{"formula": "HCO on the (321) surface of molybdenum precovered with 3.0 (CH3)3CN species per nm²", "case": "1.67 nm² cell", "xc": "rev-vdW-DF2", "remark": "the layer has a lower arrangement that the search missed; the search may have missed a lower arrangement of the layer", "minimum bond length from adsorbed-species carbon to surface molybdenum [Å]": 2.14, "minimum bond length from adsorbed-species hydrogen to surface molybdenum [Å]": 2.07, "minimum bond length from adsorbed-species oxygen to surface molybdenum [Å]": 2.11, "d(C–H) in the adsorbate [Å]": 1.16, "d(C–O) in the adsorbate [Å]": 1.41}